{"formula": "ordered GaAs0.5Sb0.5", "sg": "P4/nmm, No. 129", "xc": "PBEsol", "bulk modulus [GPa]": 53}
{"formula": "TiIrCo4", "sg": "F-43m, No. 216", "xc": "PBEsol", "bulk modulus [GPa]": 245}
{"formula": "Sc2O2Se", "sg": "P-3m1, No. 164", "xc": "GAM", "bulk modulus [GPa]": 115}
{"formula": "InGe2NbO8", "sg": "I-4m2, No. 119", "xc": "PET-OMat-S (machine-learned potential)", "bulk modulus [GPa]": 187}
{"formula": "MgInAlSe3S", "sg": "P1, No. 1", "xc": "PBEsol", "bulk modulus [GPa]": 32}
{"formula": "Ag3AsSe4", "sg": "P-43m, No. 215", "xc": "PBEsol", "bulk modulus [GPa]": 58}
{"formula": "Li2PdH4", "sg": "I4/mmm", "xc": "PBEsol", "bulk modulus [GPa]": 33}
{"formula": "Mg2ScSn", "sg": "P4/mmm, No. 123", "xc": "LDA", "bulk modulus [GPa]": 65}
{"formula": "LaTiNi2Zn", "sg": "I-4m2", "xc": "PBEsol", "bulk modulus [GPa]": 107}
{"formula": "SnMoS3Te", "sg": "P3m1", "xc": "rVV10", "bulk modulus [GPa]": 33}
{"formula": "LaAuGa", "sg": "Imm2, No. 44", "xc": "PET-OMat-S (machine-learned potential)", "bulk modulus [GPa]": 70}
{"formula": "TiRhAs", "sg": "F-43m", "xc": "PBEsol", "bulk modulus [GPa]": 173}